At the HSE06 hybrid DFT level, S on the Cd site in ordered CdSe0.5S0.5 in P3m1 (site 1b at 1/3 2/3 0.48) shows a transition level above valence band (+2/+1) of 0.22 eV, a transition level below conduction band (+2/+1) of 1.51 eV, a transition level above valence band (+1/0) of 0.63 eV, a transition level below conduction band (+1/0) of 1.10 eV, a transition level above valence band (0/-1) of 1.26 eV and a transition level below conduction band (0/-1) of 0.48 eV. According to r2SCAN with HSE06 band edges, Li on the Mg site in orthorhombic MgSnN2 (in equilibrium with the phases into which the crystal would decompose) (remark: further charges may be stable) has a formation energy with Fermi level at valence band top (charge +1) of 3.23 eV, a formation energy with Fermi level at valence band top (charge 0) of 2.46 eV and a formation energy with Fermi level at valence band top (charge -1) of 3.19 eV. At the HSE06 hybrid DFT level, RuMo2S4(010) surface in P-1 (top layer S, then MoS, from the bulk band edges) shows an electron affinity of 4.35 eV. According to r2SCAN with HSE06 band edges, an O-site vacancy in beta-TaON in P2_1/c (remark: further charges may be stable) has an emission width at 300 K (hole capture at charge +1) of 0.49 eV.